Simulation summary

Li3MnPt4Sn4 (P-43m) by DFT (LDA) (remark: not the ground state; doubtful: it includes the strain energy of another functional's geometry) -> energy relative to the composition-weighted average of LiPtSn and MnPtSn in their F-43m forms 0.212 meV per atom